Computed values

C12H12Br4CuN2 in P-1, -0.8% biaxial strain in the (100) plane
functional: LDA
remark: doubtful: a missing or small moment may come from starting with too little spin, or none
density of states within about 0.4 eV of the Fermi level: 0.097 states/eV per atom

tetragonal AgCrTeF2 in P4/mmm, tetragonal, collinear up-up-down state
functional: WC
density of states within about 0.4 eV of the Fermi level: 0.302 states/eV per atom
spin polarisation near the Fermi level: 14.70 %
largest spin moment on one atom: 2.877 μB

orthorhombic Cu3AsTe4 in Pmn21, orthorhombic, -1.5% biaxial strain parallel to (001)
functional: HSE06
density of states within about 0.4 eV of the Fermi level: 0.225 states/eV per atom

Ta3Nb3W4Mo4 in Amm2, Amm2 order with 67% unlike pairs
functional: SOGGA
density of states within about 0.4 eV of the Fermi level: 0.637 states/eV per atom

rhombohedral Pb5Si8C in R3m, rhombohedral
functional: PBEsol
density of states within about 0.4 eV of the Fermi level: 0.430 states/eV per atom

triclinic MgIn7La4Pt2Li2 in P1, triclinic, -0.5% biaxial strain parallel to (001)
functional: r²SCAN
density of states within about 0.4 eV of the Fermi level: 0.591 states/eV per atom
energy relative to the unstrained cell: 0.376 meV/atom
mean in-plane stress, positive in tension: -0.521 GPa

hexagonal YZnPb in P63/mmc, hexagonal, under biaxial strain of -2.25% in the (11-20) plane, other dimensions fixed
functional: PBEsol
density of states within about 0.4 eV of the Fermi level: 0.201 states/eV per atom
energy relative to the unstrained cell: 11.86 meV/atom
mean in-plane stress, positive in tension: -3.828 GPa

monoclinic Ti6C3S2 in C2/m, monoclinic, +1% biaxial strain parallel to (100)
functional: HSEsol
density of states within about 0.4 eV of the Fermi level: 0.354 states/eV per atom
energy relative to the unstrained cell: 2.434 meV/atom
mean in-plane stress, positive in tension: 3.060 GPa

rhombohedral Zn2SbNi3O8 in R-3m, rhombohedral
functional: optPBE-vdW
remark: not the ground state
density of states within about 0.4 eV of the Fermi level: 0.228 states/eV per atom
spin polarisation near the Fermi level: 88.82 %
largest spin moment on one atom: 1.298 μB

Mg3Y3Hg3TlIn2 in Imm2, +2.25% shear strain between [010] and [001]
functional: r²SCAN
density of states within about 0.4 eV of the Fermi level: 0.308 states/eV per atom
energy relative to the unstrained cell: 0.785 meV/atom
shear stress: 0.502 GPa

NbMoS4 in P-3m1
functional: rev-vdW-DF2
density of states within about 0.4 eV of the Fermi level: 0.371 states/eV per atom

hexagonal Ga6IrTeSe in P-62m, hexagonal
functional: BEEF-vdW
remark: doubtful
density of states within about 0.4 eV of the Fermi level: 0.320 states/eV per atom

Nb2WMoSe8 in Pmm2, +2.25% uniaxial strain along [100], other dimensions held
functional: rev-vdW-DF2
density of states within about 0.4 eV of the Fermi level: 0.432 states/eV per atom
energy relative to the unstrained cell: 4.502 meV/atom
uniaxial stress, positive in tension: 3.236 GPa

monoclinic Ge6Si5C3 in Cm, monoclinic, pressure: 2 GPa
functional: PBEsol
density of states within about 0.4 eV of the Fermi level: 0.097 states/eV per atom

trigonal MoReS4 in P-3m1, trigonal
functional: r²SCAN+rVV10
density of states within about 0.4 eV of the Fermi level: 0.522 states/eV per atom

TaCoSi in P42/mmc
functional: TASK
density of states within about 0.4 eV of the Fermi level: 0.579 states/eV per atom

VIn3O6 in R3, spins alternating (10-10) planes
functional: r²SCAN
remark: doubtful: the average over energy may be far from the value at the Fermi level itself, and can even change the other way
density of states within about 0.4 eV of the Fermi level: 0.210 states/eV per atom

triclinic Ti2Ta2Ru2Co3Ni3 in P1, triclinic
functional: r²SCAN
density of states within about 0.4 eV of the Fermi level: 1.077 states/eV per atom

Sc2Pd2Ge3 in Cmcm
functional: r²SCAN
density of states within about 0.4 eV of the Fermi level: 0.439 states/eV per atom

trigonal Au4Ga4Se7Te in P3m1, trigonal
functional: HSE06+D3(BJ)
density of states within about 0.4 eV of the Fermi level: 0.393 states/eV per atom

tetragonal YRh2Si2 in I4/mmm, tetragonal
functional: PBEsol+SOC
density of states within about 0.4 eV of the Fermi level: 0.433 states/eV per atom

tetragonal pentaniobium trisilicide (Nb5Si3) in I4/mcm, tetragonal, uniaxially strained by +1.5% along [100]
functional: PBEsol
density of states within about 0.4 eV of the Fermi level: 0.435 states/eV per atom
energy relative to the unstrained cell: 3.740 meV/atom
uniaxial stress, positive in tension: 4.991 GPa

FeSnPb2O6 in R-3, R-3 order with 0% unlike pairs
functional: r²SCAN
density of states within about 0.4 eV of the Fermi level: 0.147 states/eV per atom
spin polarisation near the Fermi level: 93.82 %
largest spin moment on one atom: 3.450 μB

monoclinic Pb2V3O8 in C2/m, monoclinic
functional: PBEsol
density of states within about 0.4 eV of the Fermi level: 0.567 states/eV per atom
spin polarisation near the Fermi level: 87.78 %
largest spin moment on one atom: 0.797 μB

orthorhombic Cd3SnF2 in Cmcm, orthorhombic, pressure: 1 GPa
functional: r²SCAN
density of states within about 0.4 eV of the Fermi level: 0.164 states/eV per atom

trigonal Zr2Nb3CrN6 in P3m1, trigonal, ferromagnetic order
functional: r²SCAN
density of states within about 0.4 eV of the Fermi level: 0.390 states/eV per atom
spin polarisation near the Fermi level: -1.64 %
largest spin moment on one atom: 2.505 μB

ZrSnTe10 in Amm2
functional: r²SCAN+rVV10
density of states within about 0.4 eV of the Fermi level: 0.355 states/eV per atom

Co6GaAl5 in Cmmm
functional: r²SCAN
density of states within about 0.4 eV of the Fermi level: 0.472 states/eV per atom

orthorhombic Pt5Ga3 in Pbam, orthorhombic
functional: r²SCAN+SOC
density of states within about 0.4 eV of the Fermi level: 0.288 states/eV per atom

cubic Mn4Co8SnPb3 in Pm-3m, cubic, uniaxially strained by +1.6% along [001]
functional: r²SCAN
density of states within about 0.4 eV of the Fermi level: 0.601 states/eV per atom
spin polarisation near the Fermi level: -11.18 %
largest spin moment on one atom: 3.590 μB

tetragonal CoIn3 in P42/mnm, tetragonal, under biaxial strain of +1.6% in the (100) plane, other dimensions fixed
functional: LDA
density of states within about 0.4 eV of the Fermi level: 0.512 states/eV per atom

tetragonal Fe6Co2MnNi in I4mm, tetragonal, ordered I4mm structure with 57% unlike-atom pairs
functional: PBEsol
density of states within about 0.4 eV of the Fermi level: 1.073 states/eV per atom
spin polarisation near the Fermi level: -17.16 %
largest spin moment on one atom: 2.741 μB
energy relative to the P4mm order with 0% unlike pairs: 2.822 meV/atom